{"formula": "Ge silicate Ge-O scission by HF2⁻ (GeF3-OSi(OH)3 cluster, aqueous phase)", "case": "3 additional explicit water molecules, 1 M etchant, associative mechanism", "xc": "ωB97M-V/SMD//B3LYP-D4", "remark": "this method missed its lab check", "in vacuo electronic energy contribution to the free energy of activation at 25 °C [kJ/mol]": 40.4, "continuum solvation component of the Gibbs free energy barrier at 25 °C [kJ/mol]": 4.6, "contribution of the zero-point energy change to the free energy of activation at 25 °C [kJ/mol]": -4.8, "thermal enthalpy contribution to ΔG‡ at 25 °C [kJ/mol]": 1.8, "entropy term (-TΔS) of the free energy barrier at 25 °C [kJ/mol]": -5.1}
{"formula": "the aqueous oxidation of the Si-Si bond of SiH(NH2)2-SiH3 (a cluster model of silicon-rich nitride) by H2O2", "case": "3 further explicit waters, etchant at 1 mol/L, multistep oxidation", "xc": "ωB97M-V/SMD//B3LYP-D4", "remark": "this method missed its lab check; rough, as its top isn't a saddle", "in vacuo electronic energy contribution to the free energy of activation at 25 °C [kJ/mol]": -10.4, "continuum solvation component of the Gibbs free energy barrier at 25 °C [kJ/mol]": 16.2, "contribution of the zero-point energy change to the free energy of activation at 25 °C [kJ/mol]": 5.2, "thermal enthalpy contribution to ΔG‡ at 25 °C [kJ/mol]": -0.5, "entropy term (-TΔS) of the free energy barrier at 25 °C [kJ/mol]": 49.0}
{"formula": "silicon nitride wet-etch step in which H2O cleaves the Si-N bond of the model cluster SiF3-N(SiH3)2 in aqueous solution", "case": "associative pathway in pure water, 2 extra explicit H2O", "xc": "ωB97M-V/SMD//B3LYP-D4", "remark": "this method missed its lab check; ωB97M-V's Si-N barriers are far below those from measured etch rates", "in vacuo electronic energy contribution to the free energy of activation at 25 °C [kJ/mol]": -8.7, "continuum solvation component of the Gibbs free energy barrier at 25 °C [kJ/mol]": -13.0, "contribution of the zero-point energy change to the free energy of activation at 25 °C [kJ/mol]": 11.4, "thermal enthalpy contribution to ΔG‡ at 25 °C [kJ/mol]": -5.0, "entropy term (-TΔS) of the free energy barrier at 25 °C [kJ/mol]": 56.2}
{"formula": "the aqueous cleavage of the Si-O bond of Si(NH2)3-OSiH3 (a cluster model of silicon oxynitride) by HF2⁻ with NH4⁺", "case": "3 further explicit waters, etchant at 1 mol/L, its parts already together, associative path", "xc": "ωB97M-V/SMD//B3LYP-D4", "remark": "this method missed its lab check; probably overstates the barrier, as another protonated group would leave first", "in vacuo electronic energy contribution to the free energy of activation at 25 °C [kJ/mol]": 57.2, "continuum solvation component of the Gibbs free energy barrier at 25 °C [kJ/mol]": 54.0, "contribution of the zero-point energy change to the free energy of activation at 25 °C [kJ/mol]": -14.0, "thermal enthalpy contribution to ΔG‡ at 25 °C [kJ/mol]": 0.8, "entropy term (-TΔS) of the free energy barrier at 25 °C [kJ/mol]": -2.1}
{"formula": "Ti–O bond cleavage in Ti(OH)3-OTi(OH)3 (a cluster model of TiO2) by HBr in aqueous solution", "case": "route starting with metal binding of the new group, in 1 M pre-associated etchant with 3 extra explicit solvent waters", "xc": "ωB97M-V/SMD//B3LYP-D4", "remark": "this method missed its lab check; rough, as its top isn't a saddle; the metal has fewer neighbors than in many solids, so may react far more easily than its film; the metal may hold too few waters; ωB97M-V's barriers on metals are below measured ones; forms with a further bridge, which can be much lower, were left out", "in vacuo electronic energy contribution to the free energy of activation at 25 °C [kJ/mol]": 17.6, "continuum solvation component of the Gibbs free energy barrier at 25 °C [kJ/mol]": 30.5, "contribution of the zero-point energy change to the free energy of activation at 25 °C [kJ/mol]": 1.1, "thermal enthalpy contribution to ΔG‡ at 25 °C [kJ/mol]": -3.1, "entropy term (-TΔS) of the free energy barrier at 25 °C [kJ/mol]": 6.6}
{"formula": "aqueous Si-O scission with OH⁻ as the etching species (SiF3-OSiH3 cluster for SiO2)", "case": "6 additional explicit water molecules, 1 M etchant, associative mechanism", "xc": "ωB97M-V/SMD//B3LYP-D4", "remark": "this method missed its lab check", "in vacuo electronic energy contribution to the free energy of activation at 25 °C [kJ/mol]": 91.0, "continuum solvation component of the Gibbs free energy barrier at 25 °C [kJ/mol]": -41.9, "contribution of the zero-point energy change to the free energy of activation at 25 °C [kJ/mol]": -3.4, "thermal enthalpy contribution to ΔG‡ at 25 °C [kJ/mol]": -5.0, "entropy term (-TΔS) of the free energy barrier at 25 °C [kJ/mol]": 11.8}
{"formula": "aqueous Si-O scission with OH⁻ as the etching species (Si(OH)F2-OSiH3 cluster for SiO2)", "case": "4 additional explicit water molecules, 1 M etchant, associative mechanism", "xc": "ωB97M-V/SMD//B3LYP-D4", "remark": "this method missed its lab check", "in vacuo electronic energy contribution to the free energy of activation at 25 °C [kJ/mol]": 54.0, "continuum solvation component of the Gibbs free energy barrier at 25 °C [kJ/mol]": 14.9, "contribution of the zero-point energy change to the free energy of activation at 25 °C [kJ/mol]": -5.9, "thermal enthalpy contribution to ΔG‡ at 25 °C [kJ/mol]": -2.6, "entropy term (-TΔS) of the free energy barrier at 25 °C [kJ/mol]": 4.0}
{"formula": "aqueous-phase Si–N bond breaking by HF in silicon nitride modeled by the Si(NH2)2(OH)-NHSiH3 cluster", "case": "6 additional explicit water molecules, 1 M etchant, associative mechanism", "xc": "ωB97M-V/SMD//B3LYP-D4", "remark": "this method missed its lab check; probably overstates the barrier, as another protonated group would leave first; ωB97M-V's Si-N barriers are far below those from measured etch rates", "in vacuo electronic energy contribution to the free energy of activation at 25 °C [kJ/mol]": 40.2, "continuum solvation component of the Gibbs free energy barrier at 25 °C [kJ/mol]": 6.2, "contribution of the zero-point energy change to the free energy of activation at 25 °C [kJ/mol]": -7.2, "thermal enthalpy contribution to ΔG‡ at 25 °C [kJ/mol]": 1.0, "entropy term (-TΔS) of the free energy barrier at 25 °C [kJ/mol]": -4.3}
{"formula": "Si–O bond-breaking reaction of the HF2⁻ anion with the titanium silicate cluster SiF3-OTi(OH)3 in water", "case": "3 additional explicit water molecules, 1 M etchant, associative mechanism", "xc": "ωB97M-V/SMD//B3LYP-D4", "remark": "this method missed its lab check; the metal has fewer neighbors than in many solids, so may react far more easily than its film; the metal may hold too few waters; forms with a further bridge, which can be much lower, were left out", "in vacuo electronic energy contribution to the free energy of activation at 25 °C [kJ/mol]": 67.6, "continuum solvation component of the Gibbs free energy barrier at 25 °C [kJ/mol]": -1.9, "contribution of the zero-point energy change to the free energy of activation at 25 °C [kJ/mol]": -8.3, "thermal enthalpy contribution to ΔG‡ at 25 °C [kJ/mol]": -4.9, "entropy term (-TΔS) of the free energy barrier at 25 °C [kJ/mol]": 9.3}
{"formula": "Si(OSiH3)3-OSiH3 + 2 HF reaction (aqueous, Si-O cleavage, SiO2 cluster model)", "case": "associative reaction path, 1 M etchant as a preformed complex, 3 added explicit waters", "xc": "ωB97M-V/SMD//B3LYP-D4", "remark": "this method missed its lab check", "in vacuo electronic energy contribution to the free energy of activation at 25 °C [kJ/mol]": 2.3, "continuum solvation component of the Gibbs free energy barrier at 25 °C [kJ/mol]": -16.2, "contribution of the zero-point energy change to the free energy of activation at 25 °C [kJ/mol]": 11.5, "thermal enthalpy contribution to ΔG‡ at 25 °C [kJ/mol]": -4.5, "entropy term (-TΔS) of the free energy barrier at 25 °C [kJ/mol]": 73.1}
{"formula": "Y–O bond cleavage in Y(OH)2(H2O)-OY(OH)2(H2O) (a cluster model of Y2O3) by H3PO4 in aqueous solution", "case": "3 additional explicit H₂O, etchant at 1 mol L⁻¹, path starting with binding of the new group at the metal center", "xc": "ωB97M-V/SMD//B3LYP-D4", "remark": "this method missed its lab check; the metal has fewer neighbors than in many solids, so may react far more easily than its film; the metal may hold too few waters; ωB97M-V's barriers on metals are below measured ones; forms with a further bridge, which can be much lower, were left out", "in vacuo electronic energy contribution to the free energy of activation at 25 °C [kJ/mol]": 90.4, "continuum solvation component of the Gibbs free energy barrier at 25 °C [kJ/mol]": -58.5, "contribution of the zero-point energy change to the free energy of activation at 25 °C [kJ/mol]": 10.3, "thermal enthalpy contribution to ΔG‡ at 25 °C [kJ/mol]": -3.0, "entropy term (-TΔS) of the free energy barrier at 25 °C [kJ/mol]": 7.6}
{"formula": "the aqueous oxidation of the Si-Si bond of Si(OH)3-Si(SiH3)2GeH3 (a cluster model of SiGe) by peracetic acid", "case": "3 further explicit waters, etchant at 1 mol/L, multistep oxidation", "xc": "ωB97M-V/SMD//B3LYP-D4", "remark": "this method missed its lab check", "in vacuo electronic energy contribution to the free energy of activation at 25 °C [kJ/mol]": 19.5, "continuum solvation component of the Gibbs free energy barrier at 25 °C [kJ/mol]": -14.8, "contribution of the zero-point energy change to the free energy of activation at 25 °C [kJ/mol]": 5.1, "thermal enthalpy contribution to ΔG‡ at 25 °C [kJ/mol]": -2.3, "entropy term (-TΔS) of the free energy barrier at 25 °C [kJ/mol]": 60.9}
{"formula": "the aqueous cleavage of the Si-H bond of SiH(SiH3)(OH)-H (a cluster model of silicon) by HF", "case": "3 further explicit waters, etchant at 1 mol/L, associative path", "xc": "ωB97M-V/SMD//B3LYP-D4", "remark": "this method missed its lab check", "in vacuo electronic energy contribution to the free energy of activation at 25 °C [kJ/mol]": 26.1, "continuum solvation component of the Gibbs free energy barrier at 25 °C [kJ/mol]": -5.2, "contribution of the zero-point energy change to the free energy of activation at 25 °C [kJ/mol]": -2.5, "thermal enthalpy contribution to ΔG‡ at 25 °C [kJ/mol]": 0.7, "entropy term (-TΔS) of the free energy barrier at 25 °C [kJ/mol]": 45.1}
{"formula": "Si-Ge bond breaking by H2O in the water-solvated SiF3-Ge(GeH3)3 cluster model of SiGe", "case": "associative pathway in pure water, 3 extra explicit H2O", "xc": "ωB97M-V/SMD//B3LYP-D4", "remark": "this method missed its lab check; ωB97M-V's barriers for Ge and SiGe are far above those from measured etch rates", "in vacuo electronic energy contribution to the free energy of activation at 25 °C [kJ/mol]": 83.6, "continuum solvation component of the Gibbs free energy barrier at 25 °C [kJ/mol]": -59.5, "contribution of the zero-point energy change to the free energy of activation at 25 °C [kJ/mol]": 3.2, "thermal enthalpy contribution to ΔG‡ at 25 °C [kJ/mol]": -2.0, "entropy term (-TΔS) of the free energy barrier at 25 °C [kJ/mol]": 49.9}
{"formula": "HF2⁻-mediated Ge–Si bond breaking with NH4⁺ participation in the SiGe model compound GeH(SiH3)(OH)-SiH3 in water", "case": "reactants plus 3 explicit H2O, preformed etchant complex conc. 1 M, direct non-adduct route", "xc": "ωB97M-V/SMD//B3LYP-D4", "remark": "this method missed its lab check; ωB97M-V's barriers for Ge and SiGe are far above those from measured etch rates", "in vacuo electronic energy contribution to the free energy of activation at 25 °C [kJ/mol]": 134.2, "continuum solvation component of the Gibbs free energy barrier at 25 °C [kJ/mol]": -32.1, "contribution of the zero-point energy change to the free energy of activation at 25 °C [kJ/mol]": -6.7, "thermal enthalpy contribution to ΔG‡ at 25 °C [kJ/mol]": 2.2, "entropy term (-TΔS) of the free energy barrier at 25 °C [kJ/mol]": 46.3}
{"formula": "oxidation of the Ge-Ge bond in the Ge(GeH3)(SiH3)(OH)-GeH3 cluster (a model for SiGe) by CH3C(O)OOH in aqueous medium", "case": "oxidation by a one-step mechanism, 1 mol dm⁻³ etchant, 3 explicit water molecules added", "xc": "ωB97M-V/SMD//B3LYP-D4", "remark": "this method missed its lab check; ωB97M-V's barriers for Ge and SiGe are far above those from measured etch rates", "in vacuo electronic energy contribution to the free energy of activation at 25 °C [kJ/mol]": 44.2, "continuum solvation component of the Gibbs free energy barrier at 25 °C [kJ/mol]": 14.9, "thermal enthalpy contribution to ΔG‡ at 25 °C [kJ/mol]": -0.7}